Calculated properties

Li$_{2}$N$_{2}$Sn (space group P-3m1, No. 164) / TASK / calculated excess of the least direct gap over the band gap in TASK: 0.22 eV
Dy4SnTe3 (space group R-3m) / r2SCAN+rVV10, for the best-conducting or the mean polarisation (remark: above a zero of ε1 at 1.48 eV that is too damped to count) / energy of the lowest plasmon for the best-conducting or the mean polarisation: 15.83 eV
CaNb$_{3}$O$_{6}$ (space group Immm, No. 71) / HSE / calculated least direct gap: 0.49 eV / calculated band gap with spin-orbit coupling: 0.47 eV
NiZr$_{2}$ (space group I4/mmm, No. 139) / r²SCAN / net magnetic moment: 0.00 μB per atom